PtSi(010) surface, MnP prototype, beneath a thin TiN film quenched from the melt, film areal density 43×10¹⁴ cm⁻², averaged over 2 structural models, A = 134 Å² by DFT (r2SCAN) (remark: a learned potential made the layer) => mean Pt-N bond length between added atoms and the substrate 2.26 Å, mean Pt-Ti bond length between added atoms and the substrate 3.02 Å, mean Si-N bond length between added atoms and the substrate 1.77 Å, mean Si-Ti bond length between added atoms and the substrate 2.76 Å